DFT results

r2SCAN+U gives PbCeV2O8 in I-4m2 a ΔHf of -2.6 eV atom⁻¹.